formula & symmetry & method & average volume per atom [Å3/atom] \\
\hline
Ni5Ga2Al & Cmmm & r²SCAN & 11.4 \\